{"compound": "a 2-atom Bi cluster on Cu(100)", "system": "lowest flat-lying form", "method": "r2SCAN+rVV10", "shortest Bi-Bi distance within the cluster [Å]": 3.07, "shortest distance to a surface Cu atom [Å]": 2.63, "net Bader charge on the cluster [e]": 0.16, "net Hirshfeld spin moment on the cluster [μB]": 0.0, "adhesion energy against the free cluster frozen in this shape (positive if bound) [eV]": 5.18}
{"compound": "regular hafnium-oxygen bond near the interface of amorphous HfO2 on amorphous In2O3", "system": "2.0 Å into the amorphous HfO2 from interface 1, total charge 0, reaction: Hf-O + H2 → Hf-H + H-O", "method": "HSE06 + transition-state theory with a kT/h prefactor", "remark": "one path at one site in one model; an end point may not be fully relaxed; more than one step, with one saddle converged; not checked against measurements", "log10 of the zero-point-corrected forward rate per second (at 125 °C)": -2.2, "log10 of the zero-point-corrected forward rate per second (at 400 °C)": 4.2}
{"compound": "first intermediate in the aqueous cleavage of the In-O bond of In(OH)2(H2O)-OIn(OH)2(H2O) (a cluster model of In2O3) by H2O2 (keeping its O-O bond)", "system": "3 further explicit waters, etchant at 1 mol/L, a path on which the metal first binds the new group; at this point: with the bond whole and a new group other than water on the metal", "method": "ωB97M-V/SMD//B3LYP-D4", "In-O Wiberg bond order (bond to the leaving group)": 0.37, "intrinsic atomic orbital charge on the central In [e]": 1.57, "intrinsic atomic orbital charge on the leaving O [e]": -0.90}
{"compound": "OH-terminated amorphous SiO2 (4.1 OH nm⁻²)", "system": "HfI4 adsorbed on a full inhibitor layer of (dimethylamino)trimethylsilane (bound by SiMe3(NMe2) + H* → SiC3H9* + C2H7N; 2.8 per nm²), 1.45 nm² periodic slab, gas held at 10 Pa", "method": "transition-state theory on r2SCAN+rVV10", "remark": "not checked against measurements; one patch of a glass that a learned potential made; the slab has a lower form; with estimated vibrations", "log10 of the equilibrium fractional coverage by the intact molecule, ignoring reactions (250 °C)": -10.7}